With DFT-HSE06, we obtain for Ruddlesden–Popper Ba3Sn2O7 a calculated bandgap energy of 3.61 eV. With DFT-r2SCAN, we obtain for orthorhombic MnCoAs [Pnma, No. 62] an enthalpy of formation of -0.30 eV per atom. Calculations on monoclinic Ta4Nb2C5 [C2/m, No. 12] with DFT-r2SCAN yield an elongation of the equilibrium morphology of 1.03, an ECS flatness of 1.002, a percentage of total facet area from the dominant form in the equilibrium morphology of 67 %, an average surface energy γ_avg of the Wulff particle of 1.94 J/m2, a formation energy of a 5 nm nanoparticle of -0.491 eV per atom and a sphericity of the equilibrium crystal shape of 0.81. With DFT-r2SCAN, we obtain for the (101) facet of tetragonal Ag16Mg8Ge7SiO32 [I-4, No. 82] (remark: may be polar) a surface energy γ of 0.96 J/m2. Calculations on orthorhombic Pd3Sn2P [Cmc21, No. 36] with DFT-r2SCAN yield a magnetic moment per atom of 0.00 Bohr magnetons per atom. Calculations on trigonal GaSiO3 [P-31m, No. 162] with DFT-HSE06 yield a calculated E_g (direct) of 5.49 eV. Calculations on Ca2Pt2Pb [Fdd2] with DFT-r2SCAN yield a density of 9.62 g/cm3, an energy above the lowest-energy combination of other phases of 59 meV/atom, an energy of cohesion of 4.51 eV per atom and a density of states at the Fermi energy of 0.31 per eV per atom. Calculations on Sn2Te5 [C2/m] with r2SCAN+rVV10 yield a G of 11 GPa and a Young's modulus (Y) of 29 GPa.